AlIn₃NP₃ (No. 8) by PBEsol => formation energy -0.17 eV/atom